Calculations on Ba₂Th₃Ge₄ (P3̄m1) with r2SCAN yield a volume per atom of 35.3 A^3/atom. With PBE, we obtain for NiRhAl₂ (Fm3̄m) a net magnetic moment μ of 0.00 μB/atom. Calculations on KAl₃Ti₂O₉ (P3̄) with r2SCAN yield an E_form of -3.13 eV per atom. With VASP (PBEsol with hybrid band edges), we obtain for SnSe grown at 400 °C (anion share 1) with Tl at a doping level of 10^19.68 cm⁻³ a log₁₀ of the hole density in cm⁻³ of 19.68, an acceptor energy level of 0.00128 eV, a log10 of the compensating charge concentration in cm⁻³ of 14.74 and a supersaturation Δμ of -0.197 eV.